Computed values

We ran DFT (PBEsol) on Re in P63/mmc and found that its volume is 14.6 A^3/atom.